ordered Mg<sub>0.5</sub>Zn<sub>0.5</sub>SiO<sub>3</sub> (space group P3m1), on the lattice of CdZnSi2O6 by r2SCAN -> E<sub>onset</sub> (α = 10 μm⁻¹) 3.628 eV, reflectivity at 589 nm 11.31 %, index of refraction at 589 nm 2.013, extinction coefficient k at 589 nm 0.026, index of refraction at 193 nm 1.924, extinction coefficient k at 193 nm 0.451
HfV<sub>2</sub>WO<sub>10</sub> (space group P4) by mBJ (remark: doubtful: the cell's symmetry or starting geometry may have kept it from a lower structure) -> E<sub>onset</sub> (α = 10 μm⁻¹) 3.708 eV